Computed values

- the aqueous equilibrium [MoO2(C3H3O4)(OH)(H2O)] + C3H4O4 ⇌ [MoO2(C3H3O4)2(H2O)] + H2O, ligand, in any protonation state: malonate: ωB97M-V/SMD//B3LYP-D4 with no outer waters (remark: not checked against measurements, and ωB97M-V/SMD's mean absolute error on binding constants is 8.1 log units) log10 of the equilibrium constant at 25 °C -2.0, standard Gibbs energy of reaction at 25 °C 11.2 kJ/mol
- the aqueous equilibrium [NbOF(OH)3(H2O)]⁻ + HF ⇌ [NbOF2(OH)2(H2O)]⁻ + H2O: PBE0-D3(BJ)/SMD//B3LYP-D4 with 12 explicit outer waters (remark: not checked against measurements, and ωB97M-V/SMD's mean absolute error on binding constants is 1.8 log units) log10 of the equilibrium constant at 25 °C 7.1
- reaction of [Ti(OH)4(H2O)2] with NH2OH in water to give [Ti(NH2O)(OH)3(H2O)] and 2 H2O, ligand, in any protonation state: hydroxylamine: ωB97M-V/SMD//B3LYP-D4 with 12 explicit outer waters plus a DLPNO-CCSD(T) correction found without them (remark: not checked against measurements, and ωB97M-V/SMD's mean absolute error on binding constants is 1.8 log units) log10 of the equilibrium constant at 25 °C 6.5
- ligand-exchange equilibrium [SnF2(OH)2(H2O)2] + HF ⇌ [SnF3(OH)(H2O)2] + H2O in water: r2SCAN-D4/SMD//B3LYP-D4 with no outer waters (remark: not checked against measurements, and ωB97M-V/SMD's mean absolute error on binding constants is 8.1 log units) log10 of the equilibrium constant at 25 °C 6.5
- the aqueous equilibrium [Sn(OH)6]²⁻ + C3H4O4 ⇌ [Sn(C3H2O4)(OH)4]²⁻ + 2 H2O, ligand, in any protonation state: malonate: PBE0-D3(BJ)/SMD//B3LYP-D4 with 12 explicit outer waters (remark: not checked against measurements, and ωB97M-V/SMD's mean absolute error on binding constants is 1.8 log units) log10 of the equilibrium constant at 25 °C 11.1
- the aqueous equilibrium [GeF2(OH)2(H2O)2] + HF ⇌ [GeF3(OH)(H2O)2] + H2O: ωB97M-V/SMD//B3LYP-D4 with 12 explicit outer waters plus a DLPNO-CCSD(T) correction found without them (remark: not checked against measurements, and ωB97M-V/SMD's mean absolute error on binding constants is 1.8 log units) log10 of the equilibrium constant at 25 °C 5.3
- reaction [Sn(OH)6]²⁻ + HF ⇌ [SnF(OH)5]²⁻ + H2O in aqueous solution: DLPNO-CCSD(T)/CBS//B3LYP-D4 plus ωB97M-V/SMD solvation with no outer waters (remark: not checked against measurements, and ωB97M-V/SMD's mean absolute error on binding constants is 8.1 log units) log10 of the equilibrium constant at 25 °C 10.7
- aqueous conversion of [MoO4]²⁻ to [MoO2(PO4)(OH)(H2O)]²⁻ by uptake of one neutral H3PO4 molecule, ligand, in any protonation state: phosphate: PBE0-D3(BJ)/SMD//B3LYP-D4 with no outer waters (remark: not checked against measurements, and ωB97M-V/SMD's mean absolute error on binding constants is 8.1 log units) log10 of the equilibrium constant at 25 °C 5.5
- the aqueous equilibrium [WF6(OH)]⁻ + HF ⇌ [WF7]⁻ + H2O: DLPNO-CCSD(T)/CBS//B3LYP-D4 plus ωB97M-V/SMD solvation with no outer waters (remark: not checked against measurements, and ωB97M-V/SMD's mean absolute error on binding constants is 8.1 log units) log10 of the equilibrium constant at 25 °C 1.5
- the aqueous equilibrium [MoO2(OH)2(H2O)] + C2H5NO2 ⇌ [MoO2(C2H4NO2)(OH)(H2O)] + H2O, ligand, in any protonation state: acetohydroxamate: PBE0-D3(BJ)/SMD//B3LYP-D4 with 12 explicit outer waters (remark: not checked against measurements, and ωB97M-V/SMD's mean absolute error on binding constants is 1.8 log units) log10 of the equilibrium constant at 25 °C 7.7
- the aqueous equilibrium [SiO(OH)3]⁻ + C2H4O3 ⇌ [Si(C2H2O3)(OH)3]⁻ + H2O, ligand, in any protonation state: glycolate: LC-ωPBE-D3(BJ)/SMD//B3LYP-D4 with no outer waters (remark: not checked against measurements, and ωB97M-V/SMD's mean absolute error on binding constants is 8.1 log units) log10 of the equilibrium constant at 25 °C 10.3
- aqueous equilibrium [WO4]²⁻ + H3PO4 + H2O ⇌ [WO2(HPO4)(OH)2(H2O)]²⁻, ligand, in any protonation state: phosphate: DLPNO-CCSD(T)/CBS//B3LYP-D4 plus ωB97M-V/SMD solvation with no outer waters (remark: not checked against measurements, and ωB97M-V/SMD's mean absolute error on binding constants is 8.1 log units) log10 of the equilibrium constant at 25 °C 7.6
- the aqueous equilibrium [Ta(O2)2(OH)2(H2O)]⁻ + H2O2 ⇌ [Ta(O2)3(H2O)2]⁻ + H2O, ligand, in any protonation state: peroxide: PBE0-D3(BJ)/SMD//B3LYP-D4 with no outer waters (remark: not checked against measurements, and ωB97M-V/SMD's mean absolute error on binding constants is 8.1 log units) log10 of the equilibrium constant at 25 °C -1.7
- ligand-exchange equilibrium [TaO(OH)3(H2O)2] + CH4N2O ⇌ [Ta(CH4N2O)(OH)5] + H2O in water, ligand, in any protonation state: urea: LC-ωPBE-D3(BJ)/SMD//B3LYP-D4 with no outer waters (remark: not checked against measurements, and ωB97M-V/SMD's mean absolute error on binding constants is 8.1 log units) log10 of the equilibrium constant at 25 °C 3.0
- the aqueous equilibrium [CrO3Cl]⁻ + Cl⁻ + H⁺ ⇌ [CrO2Cl2(OH)]⁻: r2SCAN-D4/SMD//B3LYP-D4 with 12 explicit outer waters (remark: not checked against measurements, and ωB97M-V/SMD's mean absolute error on binding constants is 1.8 log units; a species often fell apart among outer waters) log10 of the equilibrium constant at 25 °C -13.5
- ligand-exchange equilibrium [TaO(OH)3(H2O)2] + H3PO4 ⇌ [Ta(HPO4)(OH)3(H2O)2] + H2O in water, ligand, in any protonation state: phosphate: r2SCAN-D4/SMD//B3LYP-D4 with 12 explicit outer waters (remark: not checked against measurements, and ωB97M-V/SMD's mean absolute error on binding constants is 1.8 log units) log10 of the equilibrium constant at 25 °C 4.6